First-principles data

- Si(100)-(2×1):H with one H per dimer atom, etch step (*Si)2(*SiH)Si• + COF2(g) → (*Si)2(*SiH)SiF + COF(g) (the dangling bond taking F from COF2), 1.18 nm² surface cell: r2SCAN+rVV10 Si-F distance at the transition state (a bond that the reaction forms) 2.11 Å, scissile F–C bond length in the transition structure 1.51 Å, lower-bound value of the transition structure's imaginary frequency 646 cm-1